DFT results

DFT (r2SCAN) predicts that SiO2 in P21/c (-2.25% biaxial strain in the (100) plane, other dimensions held) has a mean electron mass of 0.56 m_e. Measurements on SiO2 (amorphous) find an electron mass of 0.5 m_e (film, tunnelling effective mass, thermally grown thin oxide, Fowler-Nordheim tunnelling). r2SCAN+D3(BJ) gives ClISr in #12 (remark: doubtful) a mean electron mass of 0.85 m_e.